Computed values

crystal & system & method & remark & result \\
\hline
silicon (100) surface in the 2×1 reconstruction with one chlorine atom at each end of every dimer & etch step (*Si)2(*SiCl)SiCl + HCl(g) → (*Si)(*SiCl)SiCl2 + *SiH (HCl breaking the Si-Si back bond; biaxially strained by +2%), lateral cell size: 1.23 nm² & HSE06-D3(BJ)//r2SCAN+rVV10 & not checked against measurements & E$_{ads}$ of the reactant (negative if bound) -0.16 eV; E$_{rxn}$ (product minus isolated reactants) 0.07 eV \\
α-quartz SiO$_2$(0001) surface with 9.7 geminal OH groups per nm² & etch step (*O)SiF3 + HBr(g) → *OH + SiBrF3(g) (HBr breaking the last Si-O back bond; once the site has reacted with 1 HF), lateral cell size: 1.44 nm² & RPBE//r2SCAN+rVV10 & not checked against measurements & E$_{ads}$ of the reactant (negative if bound) 0.09 eV; ΔE$_{rxn}$ with reactants and products at infinite separation -0.55 eV; ΔE$_{rxn}$ from isolated reactants to adsorbed products (before desorption) -0.23 eV; desorption energy of the gas-phase product -0.32 eV \\